BaCaScTaO6 in F-43m
functional: hybrid DFT (HSE06)
remark: doubtful: the cell and its end members may not have kept one structure
energy of mixing from Ba2ScTaO6 and Ca2ScTaO6 in the Fm-3m structure: 10.30 meV/atom